Crystal & Method & Length of the newly formed Ti–H bond in the first product [Å] & First-product Mayer bond order for the newly created Ti–H bond & q_Ti (Hirshfeld, product 1) [e] & H–Cl internuclear separation for the new bond in the second-listed product [Å] & H–Cl Mayer bond order in the second product (new bond) \\
\hline
gas-phase reaction TiHCl$_{3}$ + H$_{2}$ → TiH$_{2}$Cl$_{2}$ + HCl & ωB97X-D3(BJ) & 1.67 & 0.97 & 0.48 & 1.28 & 0.99 \\